Simulation summary

compound, symmetry, system, method, result
Y2W3O12, C2/c, temperature: 300, Boltzmann equation in the hybrid HSE06, average frequency-normalised phonon broadening at 300 K at the HSE06 level 2.8 %; HSE06 BTE fraction of phonon thermal conductivity arising from intermode tunneling at 300 K 24.52 %
RbAg3Sc2Te5, Cmcm, temperature: 300, Boltzmann equation in the hybrid HSE06, average frequency-normalised phonon broadening at 300 K at the HSE06 level 10.0 %